First-principles data

Task: estimate the HSE result for TaWMo₄P₆ (space group P1).
Answer: density of states within about 0.4 eV of the Fermi level 0.372 states/eV per atom